{"formula": "Ti6ZrHfO16", "sg": "Pmmm, #47", "xc": "GFN1-xTB (tight binding)", "remark": "doubtful: the cell and its end members may not have kept one structure", "energy of mixing from HfTi3O8 and ZrTi3O8 in the Immm structure [meV/atom]": -4.460}